Simulation summary

Compound; Symmetry; Theory; Remark; net spin moment [μ_B/atom]
MnInSb2 (manganese indium antimonide); I-42d, no. 122; DFT-r2SCAN; -; 1.00
calcium silicon nitride; I-42d, no. 122; DFT-PBE; -; 0.00
Mn3Fe2F12 (manganese iron fluoride); P622, no. 177; r2SCAN+U; -; 0.29
Pa2O4S; R-3m, no. 166; DFT-r2SCAN; -; 0.00
ZnMnSbF7; P1; r2SCAN+rVV10; -; 0.00
Li2GdGaSe4; I-42m; r2SCAN+rVV10; -; 0.00
La2PtO2 (lanthanum platinum oxide); I4/mmm, no. 139; DFT-HSE06; -; 0.00
MnTiSe4 (manganese titanium selenide); P2/m, no. 10; r2SCAN+rVV10; the magnetic order is undecided; 0.51
TlMnO4 (thallium manganese oxide); Pnma, no. 62; r2SCAN+U; -; 0.00
Li2Mo3S4 (lithium molybdenum sulfide); P1, no. 1; DFT-PBE; -; 0.00
MgZn3O4; Pm-3m; r2SCANh; -; 0.00
CdThF6; C2/m; DFT-r2SCAN; -; 0.00
lead(II,IV) oxide; Pnnm, no. 58; r2SCAN+rVV10; -; 0.00
ruthenium diarsenide; Fm-3m, no. 225; DFT-r2SCAN; -; 0.00
HfZr2MoAl3; P-6m2; DFT-r2SCAN; -; 0.00
Ho4OsCu3; Pmn21; DFT-r2SCAN; 4f moments left out; 0.00
Ca2ZnAs2 (calcium zinc arsenide); Ibam, no. 72; DFT-PBE; -; 0.00
Al3O3N; R-3m, no. 166; DFT-r2SCAN; -; 0.00
NaRh6GeAs3; P-6m2, no. 187; DFT-r2SCAN; -; 0.00
CsBa2GaTe4 (cesium barium gallium telluride); I-42m, no. 121; DFT-r2SCAN; -; 0.00
ThMn2Al3 intermetallic; P6/mmm, no. 191; DFT-r2SCAN; -; 1.12
RbLiMoO4; Cc; r2SCANh; -; 0.00
BaXeF8; P422; DFT-HSE06; -; 0.00
Ag3BiI6 (silver bismuth iodide); C2/m, no. 12; r2SCAN+rVV10; -; 0.00
beryllium fluoride; I-43m, no. 217; r2SCAN+rVV10; -; 0.00
LaSeI; Pmmn, no. 59; DFT-PBE; -; 0.00
Na2SnTeO6; R3, no. 146; DFT-PBE; -; 0.00
Cr2CH2; P-3m1, no. 164; r2SCAN+rVV10; -; 0.07
NaCo2O4 (sodium cobalt oxide); P-1, no. 2; r2SCAN+U; -; 0.00
CaCo4O5 (calcium cobalt oxide); P21, no. 4; r2SCAN+U; -; 0.00
NaLiTa2O6 (sodium lithium tantalum oxide); Immm, no. 71; DFT-PBEsol; -; 0.00
Ni7In2Si8O26; P-1, no. 2; r2SCAN+U; the magnetic order is undecided; 0.33